DFT results

HfO₂ (space group P4₂/nmc) | revPBE (remark: doubtful: it includes the strain energy of another functional's geometry) | E − E(P21/c): 57.13 meV atom⁻¹